First-principles data

* Au₈AgZn₆ (R3̄, #148): HSE06 hybrid DFT (remark: doubtful: it includes the strain energy of another functional's geometry) enthalpy of formation -0.14 eV atom⁻¹
* LaCuGa(101̄0) (P6̄2m, #189), 12.2 Å thick film: r2SCAN meta-GGA N(E) within ~0.2 eV of E_F 0.717 states/eV per atom
* Pt₃Au₂(0001) (R3̄m, #166), 11.6 Å thick film: r2SCAN meta-GGA (remark: doubtful: the average over energy may be far from the value at the Fermi level itself, and can even change the other way) N(E) within ~0.2 eV of E_F 0.874 states/eV per atom
* HfVO₄(010) (P2₁/c, #14), 7.7 Å thick film: HSE06 hybrid DFT maximum local spin moment 1.584 μ_B